First-principles data

Task: estimate the HSE result for Zr$_2$Si$_2$TeSe (P4mm).
Answer: density of states within about 0.4 eV of the Fermi level 0.129 states/eV per atom

Q: What does r²SCAN give for a neutral Mo vacancy (site 1 of 2) in Ti3Mo2Al2C3 (R3m) (40-atom cell)?
A: The density of states within about 0.4 eV of the Fermi level is 0.415 states/eV per atom.

Task: estimate the r²SCAN result for a neutral vacant N site in Sc$_6$In$_2$N (Fm$\bar{3}$m) (36-atom cell).
Answer: density of states within about 0.4 eV of the Fermi level 0.965 states/eV per atom

Task: estimate the TM result for Ca$_3$Pd$_7$Ag$_2$ (C2/m).
Answer: density of states within about 0.4 eV of the Fermi level 0.486 states/eV per atom